Simulation summary

| compound | theory | self-trapping energy EST [eV] | migration barrier [eV] | vertical (optical) detrapping energy [eV] |
|---|---|---|---|---|
| hole in MgO | PBEsol+U | 0.254 | 0.370 | 1.84 |